Relaxed structures from a DFT study of interstitial C at the coincidence interface of C54 TiSi2(001) with N-terminated wurtzite AlN(000-1)

They can include metastable forms and reference structures, such as a clean host or a free molecule. Learned potentials proposed many of the starting structures, and made any amorphous part.

A slab (Al36CN36Si54Ti27, net moment 5 μB), relaxed in r2SCAN with the first 30 atoms held:
154
Lattice="9.5153 0 0 4.7153 8.2648 0 0 0 36.82" pbc="T T F"
N 11.582 5.033 13.535
N 3.676 2.253 13.556
N 5.257 5.02 13.551
N 8.428 5.037 13.63
N 9.986 7.765 13.648
N 6.824 7.767 13.685
N 6.841 2.275 13.767
N 10.032 2.282 13.76
N 13.161 7.754 13.779
Al 3.707 0.455 14.214
Al 2.186 3.245 14.186
Al 5.184 3.232 14.203
Al 3.673 5.826 14.19
Al 6.824 5.908 14.205
Al 10.04 5.924 14.163
Al 0.548 0.425 14.349
Al 6.831 0.414 14.312
Al 8.44 3.239 14.296
Si 3.765 4.089 16.39
Si 3.748 1.201 16.672
Si 6.241 5.48 16.676
Si 10.752 5.456 16.682
Si 6.358 0.007 16.789
Ti 6.246 2.646 16.754
Ti 10.914 2.659 16.809
Si 8.569 3.918 16.786
Ti 8.534 6.824 16.816
Ti 13.298 6.858 16.801
Si 6.066 8.249 16.817
Si 8.641 1.272 16.925
N 3.696 0.432 6.528
N 8.441 3.187 6.499
N 3.669 5.942 6.544
N 0.526 0.437 6.555
N 6.869 0.432 6.554
N 2.096 3.186 6.563
N 5.265 3.186 6.575
N 6.841 5.941 6.558
N 10.014 5.939 6.576
Al 3.642 2.225 6.864
Al 6.912 2.297 6.88
Al 10.008 2.322 6.858
Al 8.396 4.972 6.863
Al 11.655 5.005 6.868
Al 5.233 5.07 6.87
Al 13.173 7.72 6.881
Al 6.877 7.774 6.861
Al 9.947 7.809 6.88
N 6.842 2.248 8.828
N 10.021 2.239 8.832
N 3.698 2.28 8.841
N 5.267 4.997 8.841
N 8.436 5.028 8.834
N 11.573 5.025 8.844
N 6.791 7.783 8.829
N 10.028 7.77 8.829
N 13.168 7.814 8.828
Al 3.69 0.428 9.231
Al 3.665 5.951 9.218
Al 0.517 0.437 9.347
Al 6.874 0.435 9.344
Al 2.085 3.178 9.25
Al 5.274 3.177 9.316
Al 8.442 3.177 9.264
Al 6.841 5.947 9.271
Al 10.006 5.944 9.31
N 3.693 0.416 11.195
N 2.082 3.177 11.205
N 5.285 3.175 11.234
N 3.671 5.964 11.188
N 6.847 5.952 11.211
N 10.001 5.952 11.223
N 0.515 0.435 11.293
N 6.877 0.436 11.289
N 8.438 3.177 11.253
Al 11.599 5.026 11.629
Al 3.679 2.255 11.653
Al 5.259 5.029 11.65
Al 8.423 5.027 11.694
Al 6.833 7.773 11.733
Al 9.986 7.777 11.714
Al 6.856 2.273 11.764
Al 10.032 2.275 11.756
Al 13.174 7.762 11.775
Si 4.941 3.347 18.823
Ti 12.134 4.735 18.782
Ti 5.008 0.6 18.871
Si 2.698 2.001 18.873
Si 7.397 1.989 18.928
Si 9.737 3.337 18.928
Ti 7.374 4.735 18.889
Si 5.036 6.123 18.876
Si 9.793 6.126 18.888
Si 7.312 7.478 18.908
Si 12.083 7.474 18.922
Ti 9.78 0.596 19.029
Ti 2.628 0.612 21.029
Si 5.054 2.013 21.001
Si 7.349 3.344 21.048
Si 2.581 3.356 20.992
Ti 5.002 4.721 21.024
Ti 9.75 4.747 21.041
Si 7.399 6.128 21.038
Si 12.171 6.095 21.012
Si 9.715 7.481 21.02
Ti 7.413 0.588 21.057
Si 9.791 2.021 21.084
Si 4.951 7.436 21.088
Si 6.165 1.268 23.143
Ti 3.823 2.692 23.135
Ti 10.938 6.784 23.149
Si 8.574 8.182 23.128
Si 1.418 1.276 23.172
Ti 8.567 2.672 23.198
Si 10.987 4.045 23.152
Si 6.229 4.086 23.171
Si 3.771 5.42 23.176
Si 8.527 5.41 23.164
Ti 6.182 6.793 23.189
Si 13.348 8.188 23.211
Si 3.786 1.255 25.208
Si 10.98 8.186 25.248
Ti 6.184 2.662 25.255
Ti 10.94 2.661 25.307
Si 3.862 4.07 25.316
Si 8.561 4.102 25.319
Si 10.969 5.364 25.283
Ti 8.551 6.813 25.273
Si 6.186 8.221 25.307
Si 8.531 1.29 25.369
Si 6.134 5.42 25.363
Ti 13.334 6.804 25.383
Ti 4.971 0.534 27.34
Si 9.838 6.091 27.322
Si 2.703 1.859 27.402
Si 4.866 3.095 27.369
Si 9.676 3.41 27.435
Si 7.29 7.539 27.444
Ti 9.818 0.706 27.501
Si 7.28 2.035 27.455
Ti 2.69 4.715 27.565
Ti 7.381 4.747 27.57
Si 5.098 6.29 27.573
Si 12.108 7.477 27.567
C 5.112 4.616 28.42
Si 1.497 2.611 29.286
Si 8.829 7.106 29.306
Ti 6.372 0.759 29.506
Ti 10.169 4.922 29.544
Ti 8.466 2.632 29.599
Si 6.085 3.754 29.745
Si 13.515 8.223 29.728
Si 12.157 6.405 29.78
Si 7.848 5.14 30.412

A slab (Al36CN36Si54Ti27, net moment 2 μB), relaxed in r2SCAN with the first 30 atoms held:
154
Lattice="9.5153 0 0 4.7153 8.2648 0 0 0 36.82" pbc="T T F"
N 11.582 5.033 13.535
N 3.676 2.253 13.556
N 5.257 5.02 13.551
N 8.428 5.037 13.63
N 9.986 7.765 13.648
N 6.824 7.767 13.685
N 6.841 2.275 13.767
N 10.032 2.282 13.76
N 13.161 7.754 13.779
Al 3.707 0.455 14.214
Al 2.186 3.245 14.186
Al 5.184 3.232 14.203
Al 3.673 5.826 14.19
Al 6.824 5.908 14.205
Al 10.04 5.924 14.163
Al 0.548 0.425 14.349
Al 6.831 0.414 14.312
Al 8.44 3.239 14.296
Si 3.765 4.089 16.39
Si 3.748 1.201 16.672
Si 6.241 5.48 16.676
Si 10.752 5.456 16.682
Si 6.358 0.007 16.789
Ti 6.246 2.646 16.754
Ti 10.914 2.659 16.809
Si 8.569 3.918 16.786
Ti 8.534 6.824 16.816
Ti 13.298 6.858 16.801
Si 6.066 8.249 16.817
Si 8.641 1.272 16.925
C 6.817 3.996 6.172
N 8.032 3.308 6.334
N 6.816 5.359 6.256
N 5.595 3.294 6.383
N 0.491 0.453 6.457
N 3.741 0.459 6.498
N 2.113 3.2 6.547
N 6.868 0.318 6.569
N 3.633 5.948 6.577
N 10.029 5.933 6.578
Al 10.112 2.227 6.821
Al 3.668 2.26 6.809
Al 6.827 8.047 6.849
Al 11.595 5.03 6.858
Al 8.549 5.056 6.942
Al 9.969 7.727 6.854
Al 13.208 7.742 6.854
Al 6.852 2.036 7.037
Al 5.105 5.071 6.966
N 6.819 7.747 8.746
N 3.743 2.296 8.771
N 9.97 2.288 8.761
N 8.402 4.999 8.841
N 6.865 2.231 8.896
N 5.271 5.015 8.858
N 11.599 5.024 8.889
N 10.021 7.787 8.862
N 13.164 7.794 8.858
Al 3.715 0.436 9.214
Al 2.095 3.188 9.185
Al 10.015 5.946 9.245
Al 0.505 0.441 9.258
Al 5.289 3.183 9.339
Al 6.843 5.948 9.323
Al 3.654 5.96 9.259
Al 6.877 0.396 9.373
Al 8.434 3.179 9.361
N 0.527 0.442 11.247
N 3.682 0.426 11.182
N 2.084 3.16 11.174
N 5.285 3.177 11.243
N 9.993 5.948 11.202
N 3.676 5.962 11.216
N 6.848 5.961 11.228
N 6.879 0.43 11.314
N 8.442 3.177 11.291
Al 11.592 5.019 11.599
Al 3.672 2.256 11.656
Al 5.255 5.032 11.665
Al 8.432 5.036 11.707
Al 6.83 7.788 11.738
Al 9.98 7.769 11.696
Al 6.853 2.263 11.778
Al 10.047 2.267 11.759
Al 13.185 7.766 11.762
Si 4.942 3.349 18.82
Ti 12.134 4.735 18.781
Ti 5.009 0.601 18.871
Si 2.698 1.999 18.873
Si 7.398 1.991 18.928
Si 9.737 3.335 18.929
Ti 7.375 4.736 18.891
Si 5.034 6.124 18.876
Si 9.793 6.128 18.887
Si 7.311 7.478 18.908
Si 12.084 7.475 18.92
Ti 9.78 0.596 19.029
Ti 2.627 0.613 21.03
Si 5.05 2.014 21.001
Si 2.586 3.357 20.991
Ti 5.007 4.719 21.023
Ti 9.748 4.747 21.039
Si 7.401 6.13 21.042
Si 12.173 6.093 21.004
Si 9.71 7.482 21.018
Ti 7.408 0.592 21.055
Si 9.79 2.019 21.087
Si 7.345 3.343 21.054
Si 4.955 7.435 21.084
Ti 3.825 2.682 23.134
Si 10.986 4.041 23.146
Ti 10.941 6.791 23.133
Si 8.576 8.181 23.129
Si 1.42 1.281 23.177
Si 6.165 1.29 23.152
Ti 8.566 2.678 23.199
Si 6.231 4.088 23.203
Si 3.778 5.411 23.159
Si 8.523 5.407 23.168
Ti 6.185 6.793 23.19
Si 13.348 8.193 23.186
Si 3.816 1.252 25.218
Si 10.936 5.385 25.248
Si 10.976 8.182 25.233
Si 8.564 1.277 25.332
Ti 6.191 2.662 25.326
Ti 10.963 2.672 25.325
Si 3.872 4.087 25.291
Si 8.546 4.097 25.346
Ti 8.549 6.812 25.286
Ti 13.338 6.798 25.323
Si 6.191 8.205 25.312
Si 6.136 5.412 25.403
Ti 5.031 0.593 27.34
Si 9.819 6.103 27.344
Si 2.809 1.892 27.384
Ti 12.12 4.652 27.446
Si 12.122 7.419 27.419
Ti 9.838 0.697 27.479
Si 7.379 1.941 27.474
Si 4.973 3.426 27.494
Si 9.676 3.393 27.456
Si 7.296 7.535 27.457
Ti 7.403 4.754 27.65
Si 4.929 6.195 27.646
Si 1.623 2.654 29.24
Si 8.577 6.848 29.351
Ti 6.531 0.242 29.481
Si 6.249 2.96 29.475
Ti 10.17 4.92 29.537
Ti 8.694 2.343 29.634
Si 12.442 6.123 29.565
Si 13.761 8.013 29.716
Si 7.708 4.697 30.326

A slab (Al36N36Si54Ti27, net moment 6.2 μB), relaxed in r2SCAN with the first 30 atoms held:
153
Lattice="9.5153 0 0 4.7153 8.2648 0 0 0 36.82" pbc="T T F"
N 11.582 5.033 13.535
N 3.676 2.253 13.556
N 5.257 5.02 13.551
N 8.428 5.037 13.63
N 9.986 7.765 13.648
N 6.824 7.767 13.685
N 6.841 2.275 13.767
N 10.032 2.282 13.76
N 13.161 7.754 13.779
Al 3.707 0.455 14.214
Al 2.186 3.245 14.186
Al 5.184 3.232 14.203
Al 3.673 5.826 14.19
Al 6.824 5.908 14.205
Al 10.04 5.924 14.163
Al 0.548 0.425 14.349
Al 6.831 0.414 14.312
Al 8.44 3.239 14.296
Si 3.765 4.089 16.39
Si 3.748 1.201 16.672
Si 6.241 5.48 16.676
Si 10.752 5.456 16.682
Si 6.358 0.007 16.789
Ti 6.246 2.646 16.754
Ti 10.914 2.659 16.809
Si 8.569 3.918 16.786
Ti 8.534 6.824 16.816
Ti 13.298 6.858 16.801
Si 6.066 8.249 16.817
Si 8.641 1.272 16.925
N 0.523 0.432 6.489
N 5.268 3.187 6.544
N 3.696 0.431 6.556
N 6.87 0.429 6.559
N 2.097 3.189 6.576
N 8.44 3.185 6.557
N 3.668 5.943 6.563
N 6.835 5.943 6.572
N 10.012 5.943 6.553
Al 10.025 2.2 6.878
Al 3.736 2.26 6.87
Al 6.804 2.293 6.883
Al 5.214 4.981 6.868
Al 8.476 5.048 6.885
Al 11.585 5.077 6.87
Al 9.97 7.737 6.867
Al 6.798 7.829 6.859
Al 13.228 7.766 6.858
N 6.886 2.246 8.831
N 3.656 2.263 8.841
N 10.017 2.281 8.827
N 5.269 5.039 8.843
N 8.397 4.995 8.833
N 11.607 4.996 8.846
N 6.823 7.762 8.827
N 10.017 7.807 8.837
N 13.151 7.793 8.831
Al 5.274 3.183 9.22
Al 10.008 5.944 9.211
Al 0.515 0.43 9.275
Al 3.69 0.424 9.275
Al 6.878 0.433 9.345
Al 2.084 3.179 9.316
Al 8.438 3.176 9.342
Al 6.837 5.947 9.319
Al 3.669 5.955 9.254
N 3.69 0.418 11.217
N 2.079 3.175 11.232
N 5.284 3.174 11.191
N 9.999 5.949 11.177
N 3.67 5.961 11.206
N 6.849 5.952 11.233
N 0.517 0.437 11.262
N 6.878 0.437 11.293
N 8.44 3.176 11.283
Al 5.256 5.019 11.649
Al 11.59 5.033 11.628
Al 3.688 2.257 11.655
Al 8.432 5.034 11.7
Al 6.827 7.778 11.738
Al 9.988 7.768 11.701
Al 6.845 2.272 11.76
Al 10.033 2.263 11.772
Al 13.177 7.767 11.766
Si 4.942 3.349 18.821
Ti 12.135 4.735 18.781
Ti 5.009 0.601 18.871
Si 2.698 1.999 18.873
Si 7.398 1.991 18.929
Si 9.738 3.335 18.929
Ti 7.375 4.736 18.892
Si 5.035 6.124 18.876
Si 9.793 6.128 18.887
Si 7.311 7.478 18.909
Si 12.084 7.475 18.92
Ti 9.78 0.596 19.029
Ti 2.628 0.613 21.031
Si 5.05 2.014 21.002
Si 2.586 3.357 20.991
Ti 5.007 4.719 21.023
Ti 9.748 4.747 21.039
Si 7.402 6.13 21.042
Si 12.174 6.093 21.004
Si 9.711 7.482 21.018
Ti 7.408 0.592 21.055
Si 9.79 2.019 21.087
Si 7.346 3.343 21.054
Si 4.955 7.435 21.084
Ti 3.825 2.682 23.134
Si 10.986 4.041 23.147
Ti 10.941 6.791 23.134
Si 8.577 8.181 23.129
Si 1.42 1.281 23.177
Si 6.165 1.29 23.153
Ti 8.567 2.678 23.199
Si 6.231 4.088 23.203
Si 3.778 5.411 23.159
Si 8.524 5.407 23.168
Ti 6.185 6.793 23.19
Si 13.348 8.193 23.186
Si 3.816 1.252 25.218
Si 10.937 5.385 25.248
Si 10.977 8.182 25.234
Si 8.564 1.277 25.332
Ti 6.192 2.662 25.326
Ti 10.964 2.672 25.325
Si 3.873 4.087 25.291
Si 8.546 4.097 25.347
Ti 8.549 6.812 25.286
Ti 13.338 6.798 25.324
Si 6.192 8.205 25.312
Si 6.136 5.412 25.403
Ti 5.031 0.593 27.34
Si 9.82 6.103 27.344
Si 2.809 1.892 27.384
Ti 12.12 4.652 27.446
Si 12.122 7.419 27.419
Ti 9.838 0.697 27.479
Si 7.379 1.941 27.474
Si 4.974 3.426 27.494
Si 9.677 3.392 27.456
Si 7.296 7.534 27.457
Si 4.93 6.195 27.646
Ti 7.404 4.754 27.65
Si 1.623 2.654 29.24
Si 8.576 6.847 29.351
Ti 6.532 0.242 29.481
Si 6.249 2.959 29.475
Ti 10.171 4.92 29.537
Ti 8.695 2.343 29.634
Si 12.443 6.123 29.565
Si 13.763 8.012 29.716
Si 7.708 4.697 30.326

A slab (Al36CN36Si54Ti27, net moment 2.1 μB), relaxed in r2SCAN with the first 30 atoms held:
154
Lattice="9.5153 0 0 4.7153 8.2648 0 0 0 36.82" pbc="T T F"
N 11.582 5.033 13.535
N 3.676 2.253 13.556
N 5.257 5.02 13.551
N 8.428 5.037 13.63
N 9.986 7.765 13.648
N 6.824 7.767 13.685
N 6.841 2.275 13.767
N 10.032 2.282 13.76
N 13.161 7.754 13.779
Al 3.707 0.455 14.214
Al 2.186 3.245 14.186
Al 5.184 3.232 14.203
Al 3.673 5.826 14.19
Al 6.824 5.908 14.205
Al 10.04 5.924 14.163
Al 0.548 0.425 14.349
Al 6.831 0.414 14.312
Al 8.44 3.239 14.296
Si 3.765 4.089 16.39
Si 3.748 1.201 16.672
Si 6.241 5.48 16.676
Si 10.752 5.456 16.682
Si 6.358 0.007 16.789
Ti 6.246 2.646 16.754
Ti 10.914 2.659 16.809
Si 8.569 3.918 16.786
Ti 8.534 6.824 16.816
Ti 13.298 6.858 16.801
Si 6.066 8.249 16.817
Si 8.641 1.272 16.925
C 8.349 6.826 6.183
N 9.548 6.145 6.306
N 8.351 8.208 6.307
N 7.131 6.119 6.379
N 6.879 0.441 6.523
N 0.454 0.466 6.532
N 8.432 3.119 6.537
N 2.08 3.175 6.502
N 5.301 3.203 6.519
N 3.701 5.965 6.517
Al 6.855 2.246 6.84
Al 10.018 2.269 6.844
Al 3.695 2.437 6.837
Al 11.764 4.94 6.839
Al 5.238 5.011 6.804
Al 13.145 7.787 6.839
Al 10.11 7.847 6.937
Al 8.405 4.822 6.984
Al 6.638 7.864 6.987
N 3.684 2.213 8.756
N 11.556 5.048 8.755
N 5.31 5.053 8.766
N 9.988 7.774 8.835
N 6.867 2.25 8.859
N 10.011 2.254 8.857
N 8.423 5.004 8.866
N 6.805 7.788 8.864
N 13.165 7.798 8.854
Al 2.075 3.172 9.202
Al 5.29 3.183 9.189
Al 3.679 5.966 9.188
Al 0.49 0.447 9.335
Al 3.687 0.42 9.326
Al 6.878 0.437 9.302
Al 8.436 3.149 9.317
Al 9.998 5.946 9.315
Al 6.849 5.953 9.333
N 3.691 0.423 11.233
N 2.094 3.185 11.172
N 5.27 3.184 11.172
N 3.67 5.947 11.169
N 10.006 5.948 11.218
N 6.847 5.953 11.237
N 0.515 0.435 11.295
N 6.87 0.431 11.281
N 8.439 3.176 11.283
Al 5.251 5.018 11.65
Al 11.606 5.022 11.634
Al 3.685 2.273 11.656
Al 6.84 2.271 11.726
Al 10.04 2.275 11.745
Al 8.428 5.022 11.708
Al 9.996 7.776 11.722
Al 13.168 7.759 11.747
Al 6.821 7.779 11.752
Si 4.942 3.349 18.821
Ti 12.134 4.735 18.781
Ti 5.009 0.602 18.871
Si 2.698 1.999 18.873
Si 7.398 1.991 18.929
Si 9.737 3.335 18.929
Ti 7.375 4.736 18.892
Si 5.035 6.124 18.876
Si 9.793 6.128 18.887
Si 7.311 7.478 18.909
Si 12.084 7.476 18.92
Ti 9.78 0.596 19.029
Ti 2.627 0.614 21.031
Si 5.05 2.014 21.002
Si 2.586 3.357 20.991
Ti 5.007 4.719 21.023
Ti 9.748 4.747 21.039
Si 7.402 6.13 21.042
Si 12.174 6.093 21.005
Si 9.711 7.482 21.018
Ti 7.408 0.592 21.055
Si 9.79 2.019 21.087
Si 7.345 3.343 21.054
Si 4.955 7.435 21.084
Ti 3.825 2.682 23.134
Si 10.986 4.041 23.147
Ti 10.941 6.791 23.134
Si 8.576 8.181 23.129
Si 1.42 1.281 23.177
Si 6.165 1.29 23.153
Ti 8.566 2.678 23.199
Si 6.231 4.088 23.203
Si 3.778 5.411 23.16
Si 8.523 5.407 23.168
Ti 6.185 6.793 23.19
Si 13.348 8.193 23.186
Si 3.815 1.252 25.218
Si 10.936 5.385 25.248
Si 10.976 8.182 25.233
Si 8.564 1.277 25.332
Ti 6.191 2.662 25.327
Ti 10.963 2.672 25.326
Si 3.872 4.087 25.291
Si 8.546 4.097 25.347
Ti 8.548 6.812 25.286
Ti 13.337 6.798 25.324
Si 6.191 8.205 25.312
Si 6.135 5.412 25.403
Ti 5.03 0.593 27.339
Si 9.819 6.104 27.345
Si 2.809 1.892 27.384
Ti 12.119 4.652 27.446
Si 12.122 7.419 27.42
Ti 9.838 0.697 27.479
Si 7.379 1.941 27.474
Si 4.973 3.426 27.495
Si 9.676 3.393 27.456
Si 7.296 7.535 27.457
Si 4.929 6.195 27.647
Ti 7.403 4.754 27.65
Si 1.622 2.654 29.24
Si 8.578 6.849 29.352
Ti 6.527 0.24 29.481
Si 6.248 2.959 29.476
Ti 10.169 4.92 29.538
Ti 8.694 2.342 29.633
Si 12.441 6.122 29.566
Si 13.759 8.013 29.716
Si 7.707 4.697 30.326

A slab (Al36N36Si54Ti27, net moment 6.2 μB), relaxed in r2SCAN with the first 30 atoms held:
153
Lattice="9.5153 0 0 4.7153 8.2648 0 0 0 36.82" pbc="T T F"
N 11.582 5.033 13.535
N 3.676 2.253 13.556
N 5.257 5.02 13.551
N 8.428 5.037 13.63
N 9.986 7.765 13.648
N 6.824 7.767 13.685
N 6.841 2.275 13.767
N 10.032 2.282 13.76
N 13.161 7.754 13.779
Al 3.707 0.455 14.214
Al 2.186 3.245 14.186
Al 5.184 3.232 14.203
Al 3.673 5.826 14.19
Al 6.824 5.908 14.205
Al 10.04 5.924 14.163
Al 0.548 0.425 14.349
Al 6.831 0.414 14.312
Al 8.44 3.239 14.296
Si 3.765 4.089 16.39
Si 3.748 1.201 16.672
Si 6.241 5.48 16.676
Si 10.752 5.456 16.682
Si 6.358 0.007 16.789
Ti 6.246 2.646 16.754
Ti 10.914 2.659 16.809
Si 8.569 3.918 16.786
Ti 8.534 6.824 16.816
Ti 13.298 6.858 16.801
Si 6.066 8.249 16.817
Si 8.641 1.272 16.925
N 6.869 0.431 6.487
N 2.096 3.187 6.538
N 6.839 5.941 6.526
N 0.519 0.431 6.552
N 3.696 0.431 6.561
N 5.271 3.189 6.571
N 8.439 3.186 6.551
N 3.668 5.944 6.561
N 10.014 5.938 6.574
Al 13.111 7.758 6.849
Al 6.862 2.199 6.873
Al 3.631 2.286 6.878
Al 10.074 2.297 6.878
Al 8.371 5.044 6.878
Al 11.648 4.984 6.861
Al 5.263 5.081 6.858
Al 6.831 7.721 6.87
Al 10.049 7.815 6.87
N 9.993 2.245 8.827
N 3.708 2.252 8.834
N 6.861 2.281 8.824
N 5.25 4.993 8.84
N 8.446 4.996 8.829
N 11.577 5.037 8.843
N 6.81 7.807 8.824
N 9.987 7.768 8.827
N 13.189 7.797 8.83
Al 2.083 3.182 9.217
Al 6.838 5.942 9.225
Al 3.668 5.954 9.232
Al 0.512 0.434 9.347
Al 3.691 0.423 9.305
Al 6.877 0.433 9.266
Al 5.28 3.18 9.314
Al 8.438 3.175 9.336
Al 10.005 5.942 9.309
N 3.691 0.417 11.226
N 2.082 3.174 11.186
N 5.284 3.172 11.232
N 3.67 5.961 11.197
N 6.849 5.953 11.188
N 9.998 5.951 11.221
N 0.518 0.436 11.291
N 6.875 0.437 11.257
N 8.439 3.176 11.28
Al 5.26 5.03 11.646
Al 11.599 5.023 11.626
Al 3.677 2.26 11.661
Al 8.42 5.033 11.701
Al 6.828 7.768 11.74
Al 9.995 7.776 11.713
Al 6.851 2.263 11.765
Al 10.039 2.272 11.767
Al 13.168 7.765 11.76
Si 4.942 3.348 18.821
Ti 12.134 4.734 18.781
Ti 5.008 0.601 18.871
Si 2.697 1.999 18.873
Si 7.398 1.991 18.928
Si 9.737 3.335 18.929
Ti 7.375 4.735 18.891
Si 5.035 6.123 18.876
Si 9.792 6.127 18.887
Si 7.311 7.477 18.909
Si 12.084 7.475 18.92
Ti 9.78 0.596 19.029
Ti 2.627 0.613 21.031
Si 5.05 2.014 21.002
Si 2.586 3.356 20.991
Ti 5.007 4.719 21.023
Ti 9.748 4.747 21.039
Si 7.401 6.129 21.042
Si 12.173 6.092 21.004
Si 9.71 7.482 21.018
Ti 7.408 0.591 21.055
Si 9.79 2.019 21.087
Si 7.345 3.343 21.054
Si 4.955 7.434 21.084
Ti 3.824 2.682 23.134
Si 10.985 4.041 23.146
Ti 10.941 6.791 23.134
Si 8.576 8.181 23.129
Si 1.42 1.28 23.177
Si 6.165 1.289 23.153
Ti 8.566 2.678 23.198
Si 6.231 4.088 23.202
Si 3.778 5.411 23.159
Si 8.523 5.407 23.168
Ti 6.185 6.793 23.19
Si 13.347 8.192 23.186
Si 3.816 1.251 25.218
Si 10.936 5.385 25.248
Si 10.976 8.182 25.234
Si 8.564 1.277 25.332
Ti 6.191 2.662 25.326
Ti 10.963 2.672 25.325
Si 3.872 4.087 25.291
Si 8.546 4.097 25.346
Ti 8.548 6.812 25.286
Ti 13.338 6.798 25.323
Si 6.191 8.205 25.312
Si 6.136 5.412 25.403
Ti 5.03 0.593 27.34
Si 9.819 6.104 27.345
Si 2.809 1.892 27.384
Ti 12.12 4.652 27.446
Si 12.122 7.418 27.418
Ti 9.837 0.697 27.48
Si 7.379 1.94 27.474
Si 4.973 3.427 27.493
Si 9.676 3.393 27.456
Si 7.295 7.534 27.457
Ti 7.404 4.753 27.649
Si 4.929 6.195 27.646
Si 1.623 2.654 29.24
Si 8.573 6.845 29.352
Ti 6.536 0.244 29.48
Si 6.249 2.96 29.474
Ti 10.171 4.92 29.537
Ti 8.695 2.344 29.634
Si 12.443 6.124 29.565
Si 13.765 8.012 29.718
Si 7.708 4.697 30.326

A slab (Al36CN36Si54Ti27, net moment 5 μB), relaxed in r2SCAN with the first 30 atoms held:
154
Lattice="9.5153 0 0 4.7153 8.2648 0 0 0 36.82" pbc="T T F"
N 11.582 5.033 13.535
N 3.676 2.253 13.556
N 5.257 5.02 13.551
N 8.428 5.037 13.63
N 9.986 7.765 13.648
N 6.824 7.767 13.685
N 6.841 2.275 13.767
N 10.032 2.282 13.76
N 13.161 7.754 13.779
Al 3.707 0.455 14.214
Al 2.186 3.245 14.186
Al 5.184 3.232 14.203
Al 3.673 5.826 14.19
Al 6.824 5.908 14.205
Al 10.04 5.924 14.163
Al 0.548 0.425 14.349
Al 6.831 0.414 14.312
Al 8.44 3.239 14.296
Si 3.765 4.089 16.39
Si 3.748 1.201 16.672
Si 6.241 5.48 16.676
Si 10.752 5.456 16.682
Si 6.358 0.007 16.789
Ti 6.246 2.646 16.754
Ti 10.914 2.659 16.809
Si 8.569 3.918 16.786
Ti 8.534 6.824 16.816
Ti 13.298 6.858 16.801
Si 6.066 8.249 16.817
Si 8.641 1.272 16.925
N 3.695 0.433 6.53
N 8.441 3.187 6.501
N 3.669 5.942 6.546
N 0.526 0.437 6.555
N 6.869 0.432 6.555
N 2.096 3.186 6.564
N 5.265 3.187 6.576
N 6.841 5.942 6.559
N 10.014 5.939 6.577
Al 3.642 2.225 6.866
Al 6.912 2.297 6.881
Al 10.008 2.322 6.859
Al 8.395 4.972 6.864
Al 11.655 5.005 6.869
Al 5.234 5.07 6.871
Al 13.173 7.72 6.882
Al 6.877 7.774 6.862
Al 9.948 7.809 6.882
N 6.842 2.248 8.829
N 10.021 2.239 8.833
N 3.698 2.281 8.842
N 5.267 4.997 8.842
N 8.436 5.028 8.835
N 11.573 5.025 8.845
N 6.79 7.783 8.83
N 10.029 7.77 8.83
N 13.168 7.815 8.829
Al 3.69 0.428 9.231
Al 3.666 5.951 9.218
Al 0.517 0.438 9.348
Al 6.874 0.435 9.345
Al 2.085 3.178 9.251
Al 5.275 3.177 9.316
Al 8.442 3.177 9.264
Al 6.841 5.947 9.272
Al 10.006 5.944 9.311
N 3.693 0.416 11.196
N 2.082 3.177 11.205
N 5.286 3.175 11.234
N 3.671 5.964 11.188
N 6.847 5.952 11.212
N 10.001 5.952 11.223
N 0.515 0.435 11.294
N 6.877 0.437 11.29
N 8.438 3.177 11.253
Al 11.599 5.026 11.628
Al 3.679 2.254 11.652
Al 5.259 5.029 11.65
Al 8.423 5.027 11.694
Al 6.833 7.773 11.733
Al 9.986 7.777 11.714
Al 6.856 2.273 11.765
Al 10.032 2.275 11.756
Al 13.174 7.762 11.775
Si 4.941 3.347 18.817
Ti 12.134 4.734 18.783
Ti 5.009 0.6 18.872
Si 2.697 1.998 18.876
Si 7.398 1.992 18.926
Si 9.738 3.335 18.93
Ti 7.374 4.739 18.892
Si 5.034 6.126 18.875
Si 9.793 6.129 18.887
Si 7.312 7.48 18.91
Si 12.084 7.475 18.919
Ti 9.78 0.598 19.028
Ti 2.628 0.613 21.038
Ti 7.406 0.592 21.049
Si 5.05 2.015 21.001
Si 2.58 3.356 20.993
Ti 5.006 4.718 21.014
Ti 9.744 4.749 21.039
Si 7.401 6.13 21.049
Si 12.169 6.096 21.002
Si 9.707 7.48 21.026
Si 9.791 2.017 21.089
Si 7.344 3.345 21.051
Si 4.959 7.433 21.08
Si 6.167 1.284 23.148
Ti 3.822 2.673 23.135
Si 10.981 4.059 23.142
Si 3.779 5.404 23.142
Ti 10.941 6.796 23.148
Si 8.581 8.179 23.145
Si 1.415 1.27 23.191
Ti 8.567 2.685 23.195
Si 6.225 4.08 23.19
Si 8.521 5.413 23.185
Ti 6.182 6.795 23.199
Si 13.346 8.192 23.169
Si 3.814 1.255 25.247
Si 8.587 1.276 25.298
Ti 6.208 2.653 25.31
Ti 10.968 2.699 25.299
Si 3.877 4.072 25.265
Si 10.915 5.401 25.263
Ti 8.514 6.811 25.328
Ti 13.338 6.788 25.276
Si 6.228 8.197 25.343
Si 10.945 8.193 25.257
Si 8.55 4.084 25.354
Si 6.154 5.414 25.412
Si 12.105 7.419 27.329
Ti 5.055 0.672 27.432
Si 2.758 1.935 27.355
Si 7.462 1.907 27.446
Ti 12.117 4.636 27.429
Si 9.752 6.101 27.37
Ti 9.809 0.64 27.459
Si 5.008 3.417 27.456
Si 9.704 3.391 27.473
Si 4.866 5.954 27.517
Si 7.438 7.65 27.638
Ti 7.378 4.705 27.666
C 5.867 7.16 28.557
Si 1.681 2.72 29.289
Si 6.31 2.798 29.425
Si 12.469 6.119 29.431
Si 9.31 7.361 29.377
Ti 6.977 0.261 29.487
Ti 8.816 2.239 29.648
Ti 10.083 5.003 29.578
Si 4.713 7.854 29.863
Si 7.712 4.474 30.287
